First-principles data

Formula & Space group & Theory & Formation enthalpy [eV atom⁻¹] \\
\hline
La3NTe3 & C2/m & PBEsol & -1.61 \\
monoclinic Co2Lu2Mg3Y2 & P2/m & PBEsol & -0.15 \\
monoclinic MgS2Te2Zn3 & Pm & PBEsol & -0.64 \\
monoclinic Al4CdP3SbSe & Pm & r2SCAN & -0.59 \\